DFT results

Co3Cu5 (P4/mmm, no. 123) | GGA-PBEsol | cell volume per atom 11.0 Å³ per atom